crystal	system	method	remark	result
the reaction BBr2* → BBr* + Br* on Mo(321)	-	harmonic transition-state theory on RPBE//rev-vdW-DF2	-	log₁₀ of the forward rate constant kf (s⁻¹) at 200 °C 12.3; log₁₀ of the forward rate constant kf (s⁻¹) at 300 °C 12.3; log₁₀ of the forward rate constant kf (s⁻¹) at 400 °C 12.4; log10 of the reverse rate constant in s⁻¹ at 300 °C, per site at unit coverages -5.0
CH3C* → CH2C* + H* on Ru(10-11)	-	harmonic transition-state theory on optB88-vdW//rev-vdW-DF2	the same calculation in rev-vdW-DF2 missed its lab check on barriers	log₁₀ of the forward rate constant kf (s⁻¹) at 200 °C 6.4; log₁₀ of the forward rate constant kf (s⁻¹) at 300 °C 7.5; log₁₀ of the forward rate constant kf (s⁻¹) at 400 °C 8.2; log10 of the reverse rate constant in s⁻¹ at 300 °C, per site at unit coverages 8.1
the reaction CCN* → C2* + N* on Si-terminated CoSi2(111)	-	harmonic transition-state theory on RPBE//rev-vdW-DF2	the surface itself rearranges	log₁₀ of the forward rate constant kf (s⁻¹) at 200 °C -2.8; log₁₀ of the forward rate constant kf (s⁻¹) at 300 °C -0.1; log₁₀ of the forward rate constant kf (s⁻¹) at 400 °C 1.8; log10 of the reverse rate constant in s⁻¹ at 300 °C, per site at unit coverages 9.6
Mo(NH3)Cl5* dissociation to Mo(NH3)Cl4* and Cl* on the Mo/N termination of β-Mo2N(001)	-	harmonic transition-state theory on rev-vdW-DF2	this method missed its lab check on barriers; further bonds break past the saddle	log₁₀ of the forward rate constant kf (s⁻¹) at 200 °C 6.4; log₁₀ of the forward rate constant kf (s⁻¹) at 300 °C 7.5; log₁₀ of the forward rate constant kf (s⁻¹) at 400 °C 8.3; log10 of the reverse rate constant in s⁻¹ at 300 °C, per site at unit coverages -16.7
Ti(HCl)(NH2)* fragmentation step giving Ti(NH2)* + HCl* on a TiN(100) slab with an N/Ti mixed termination	-	harmonic transition-state theory on rev-vdW-DF2	this method missed its lab check on barriers; freeing the products takes more than this barrier; a reactant or product has no intact minimum	log₁₀ of the forward rate constant kf (s⁻¹) at 200 °C 7.4; log₁₀ of the forward rate constant kf (s⁻¹) at 300 °C 8.4; log₁₀ of the forward rate constant kf (s⁻¹) at 400 °C 9.1
Ir(cyclo[C(CH2)CHCHCHCH])(cod)* → Ir(cod)* + cyclo[C(CH2)CHCHCHCH]* on Ir(111)	cod: 1,5-cyclooctadiene	harmonic transition-state theory on rev-vdW-DF2	this method missed its lab check on barriers	log₁₀ of the forward rate constant kf (s⁻¹) at 200 °C 9.2; log₁₀ of the forward rate constant kf (s⁻¹) at 300 °C 10.0; log₁₀ of the forward rate constant kf (s⁻¹) at 400 °C 10.5; log10 of the reverse rate constant in s⁻¹ at 300 °C, per site at unit coverages 4.5
CH3C(CH2)NC* → CH3C(CH)NC* + H* on Ni(111)	-	harmonic transition-state theory on rev-vdW-DF2	this method missed its lab check on barriers	log₁₀ of the forward rate constant kf (s⁻¹) at 200 °C 9.2; log₁₀ of the forward rate constant kf (s⁻¹) at 300 °C 10.0; log₁₀ of the forward rate constant kf (s⁻¹) at 400 °C 10.6; log10 of the reverse rate constant in s⁻¹ at 300 °C, per site at unit coverages 7.4
the reaction SiCl3N(C(CH3)(NCH3))(CH3)* → Me-amd* + SiCl3* on Ni-terminated δ-Ni2Si(100) (axes b < a < c)	Me-amd: N,N'-dimethylacetamidinate	harmonic transition-state theory on optB88-vdW//rev-vdW-DF2	the same calculation in rev-vdW-DF2 missed its lab check on barriers; a lower, chelated state may have been missed; DFT didn't follow the whole path; further bonds break past the saddle	log₁₀ of the forward rate constant kf (s⁻¹) at 200 °C 7.8; log₁₀ of the forward rate constant kf (s⁻¹) at 300 °C 8.5; log₁₀ of the forward rate constant kf (s⁻¹) at 400 °C 9.0